DFT results

crystal	case	theory	length of the shortest adsorbate-to-surface C-Zn bond [Å]	largest change in C-O bond length on adsorption [Å]
CO on the unhydroxylated clean wz-ZnO(10-10) surface	molecular adsorption, coverage 0.75 nm⁻²	r2SCAN+rVV10	2.10	-0.002